DFT results

crystal	symmetry	method	result
KAcPH	P4/nmm	r2SCAN meta-GGA	hole effective mass (harmonic mean over directions) 0.792 m₀
BaAuO$_2$	C2/m, #12	HSE06 hybrid DFT	calculated minimum vertical band gap 2.931 eV
CaLa$_2$Se$_3$	P-3m1, #164	MS0	calculated VBM–CBM gap 0.00 eV
La$_2$Pt$_2$Zn	Immm, #71	HSE06 hybrid DFT	min. optical phonon freq. at Γ (imag. as negative) 77.10 cm⁻¹